First-principles data

Task: estimate the r2SCAN+D4 result for Er2SbI2 (P-3m1) (remark: 4f moments left out).
Answer: magnetization M 0.00 μ_B/atom

Task: estimate the r2SCAN+rVV10 result for MgZr(BO3)2 (R-3).
Answer: magnetization M 0.00 μ_B/atom

Task: estimate the r2SCAN+rVV10 result for La16TiPd15Sb32 (I-42m).
Answer: magnetization M 0.00 μ_B/atom

Q: What does r2SCAN+rVV10 give for CuInSnSe4 (I-4)?
A: The magnetization M is 0.00 μ_B/atom.

Task: estimate the r2SCAN+rVV10 result for Pb3GeTe4 (P4/mmm).
Answer: magnetization M 0.00 μ_B/atom

Task: estimate the PBEsol result for ZrSi2 (Cmcm).
Answer: magnetization M 0.00 μ_B/atom

Task: estimate the r2SCAN+U result for Ca4CoO6 (R-3c).
Answer: magnetization M 0.00 μ_B/atom

Task: estimate the r2SCAN+rVV10 result for Mg2In2Se4S (P-3m1).
Answer: magnetization M 0.00 μ_B/atom